## Ta2GaC (R3m)
vdW-DF2 results
volume: 15 A^3/atom

## NaScS2 (P-3m1, no. 164)
DFT-PBEsol results
remark: without LO-TO splitting
highest-frequency Γ mode without LO–TO splitting: 356 cm-1

## hcp aluminum
DFT-r2SCAN results
electron-phonon resistivity at 300 K: 2 μΩ cm
measured: Al (Fm-3m): resistivity = 2.655 μΩ cm (293 K, 99.99+% pure)

## In3Al3NP5 (P3m1), +0.5% uniaxial strain along [1-100]
DFT (LDA) results
volume: 21 A^3/atom